Compound & Symmetry & Case & Method & Remark & Result \\
\hline
MoPt2SiGe2 & Pmc21 & - & rVV10 & doubtful: it includes the strain energy of another functional's geometry & formation energy per atom -0.33 eV atom⁻¹ \\
Co4Pd3Ni3 & P3m1, trigonal & In replacing Pd (In_Pd) (site 1 of 3), with 8.33% indium & GAM & - & mean density of states in a window of roughly ±0.4 eV centred on EF 1.123 states/eV per atom; spin polarization ratio near the Fermi energy -72.53 %; total spin magnetic moment of the cell 40.51 Bohr magnetons; maximum local spin moment 1.992 Bohr magnetons \\
Li3Ta3O8N & P1, triclinic & far configuration & DFT (PBEsol) & - & total spin magnetic moment of the cell 2 Bohr magnetons; maximum local spin moment 1.260 Bohr magnetons \\
La2ZnSi & P21/m & (010) surface, 10.3 Å film & HSE06 hybrid DFT & - & vacuum work function 2.84 eV \\
MgCu2In2S5 (0 1 0) surface & Cm, monoclinic & 5.9 Å thin film & r2SCAN meta-GGA & - & vacuum work function 4.72 eV \\
Zr5GeN8 & I-4, tetragonal & - & HSE06 hybrid DFT & - & atomic volume 11.2 Å³ per atom \\
LiScZrCoCu2Al3 & Pm, monoclinic & - & r2SCAN meta-GGA & - & atomic volume 15.7 Å³ per atom \\
Zr3GeO8 & I-42m, tetragonal & La replacing Zr (La_Zr) (4-fold site), 1/6 substitution & DFT (PBEsol) & - & ΔE_sub 3.06 eV \\